crystal; space group; functional; remark; result
NiRh2Ta; I4/mmm; DFT-PBEsol; -; minimum optical phonon frequency ω_min at the Γ point (imaginary modes negative) 153.5 1/cm
Pt2NiCu9; P-3m1; DFT-HSE06; doubtful: it includes the strain energy of another functional's geometry; formation enthalpy -0.1 eV per atom